DFT results

Within DFT-PBEsol, Al2Ag2Sr (I4/mmm, no. 139) is found to have a formation energy from the elements of -0.3 eV/atom. Within DFT (LDA), CdMg2CaO4 (Cmmm, no. 65) (remark: doubtful: it includes the strain energy of another functional's geometry) is found to have a formation energy from the elements of -2.6 eV/atom. Within MACE-MPA-0 (machine-learned potential), PtRh2Zn (Cmmm) is found to have a formation energy from the elements of -0.2 eV/atom. Within vdW-DF3-opt2, InGa2Al3Sb6 (P3m1) is found to have a formation energy from the elements of -0.1 eV/atom. Within PBEsol+D3(BJ), AgPO3 (C2/m, no. 12) (remark: doubtful: it includes the strain energy of another functional's geometry) is found to have a formation energy from the elements of -1.4 eV/atom. AuNi2In (I-4m2) was studied in DFT-HSE06, where its formation energy from the elements equals -0.1 eV/atom. Within SevenNet-l3i5 (machine-learned potential), Cu2ZnSiO4 (I-4) is found to have a formation energy from the elements of -1.4 eV/atom. Within PBEsol+D3(BJ), PCl3 (P6_3, no. 173) is found to have a formation energy from the elements of -0.8 eV/atom. RbAgTiF6 (P312) was studied in DFT-HSE06, where its formation energy from the elements equals -3.0 eV/atom. Within PET-OMat-S (machine-learned potential), GaIn2PSb2 (P-4m2, no. 115) is found to have a formation energy from the elements of -0.1 eV/atom. Within DFT-HSE06, ordered Rb1.5K0.5Se (P-4m2, no. 115) is found to have a formation energy from the elements of -1.2 eV/atom. V2TaSi6 (C222, no. 21) was studied in DFT-HSE06 (remark: doubtful: it includes the strain energy of another functional's geometry), where its formation energy from the elements equals -0.5 eV/atom. Ag3SrSi2 (P6/mmm, no. 191) was studied in revTPSS, where its formation energy from the elements equals -0.1 eV/atom. TaW3B4 (Pmm2) was studied in PET-OMAD-S (machine-learned potential), where its formation energy from the elements equals -0.5 eV/atom. Within DFT-r2SCAN, Pt4HfYSi2 (P-6m2, no. 187) is found to have a formation energy from the elements of -1.1 eV/atom. Within DFT-HSE06, RbKAgTiOF5 (Imm2) is found to have a formation energy from the elements of -2.8 eV/atom. Within optPBE-vdW, CuRh2Hf (P4/mmm, no. 123) is found to have a formation energy from the elements of -0.7 eV/atom. AuAg2RbS2 (C2/m, no. 12) was studied in optB88-vdW (remark: doubtful: it relaxed to a cell whose proportions differ from the given one's by over 8%), where its formation energy from the elements equals -0.5 eV/atom. Within RPA@r2SCAN, Sr2OsO6 (P-3) is found to have a formation energy from the elements of -2.0 eV/atom. Hg2Mn5S6Se (Imm2, no. 44) was studied in DFT-r2SCAN (remark: not the ground state), where its formation energy from the elements equals -0.8 eV/atom. HfMgF6 (Fm-3m, no. 225) was studied in TM, where its formation energy from the elements equals -3.8 eV/atom. CdHgZn3S5 (R3m) was studied in DFT-r2SCAN, where its formation energy from the elements equals -0.8 eV/atom. Within PET-OMat-S (machine-learned potential), GaAu2CdBa (I-4m2, no. 119) is found to have a formation energy from the elements of -0.5 eV/atom. Within DFT-PBEsol, TiZrGe2Si2 (F222) is found to have a formation energy from the elements of -0.6 eV/atom. Within PET-MAD-S 1.6 (machine-learned potential), GaScAg2Se2Te2 (C2, no. 5) is found to have a formation energy from the elements of -0.7 eV/atom. Within r2SCAN+rVV10, Sn2Se3 (P-3m1) is found to have a formation energy from the elements of -0.4 eV/atom. CoIrSrB2 (I-4m2, no. 119) was studied in DFT-r2SCAN, where its formation energy from the elements equals -0.5 eV/atom. Within DFT-HSE06, Hf2Pb3O7 (I4/mmm, no. 139) is found to have a formation energy from the elements of -2.2 eV/atom. Within WC, C3Si11 (R3m, no. 160) (remark: doubtful: it includes the strain energy of another functional's geometry) is found to have a formation energy from the elements of 0.3 eV/atom. Within vdW-DF-cx, NbTiHfSe6 (R3, no. 146) is found to have a formation energy from the elements of -1.1 eV/atom. Al4AgCuIr2 (C222, no. 21) was studied in r2SCAN-L, where its formation energy from the elements equals -0.6 eV/atom. Within LAK, BiBaLi2P (I4mm, no. 107) (remark: doubtful: it includes the strain energy of another functional's geometry) is found to have a formation energy from the elements of -0.7 eV/atom.